r2SCAN+rVV10 run on a-ZnSnO3, reaction Sn-O + HF → Sn-F + H-O of one molecule with one Sn-O bond, in the transition state of attack at Sn bonded to 6 O, leaving O bonded to 3 Sn at 109° and 144° to the reacting bond, a single 2.05 Å bond selected for low TS energy (remark: a learned potential made the glass; the attacked bond doesn't fully break) finished: net Bader charge of the tin atom under attack = 2.54 e, partial charge (Bader) on the leaving O = -1.33 e, net atomic charge of the molecule's F from Bader analysis = -0.79 e, partial charge (Bader) on the transferred H = 0.67 e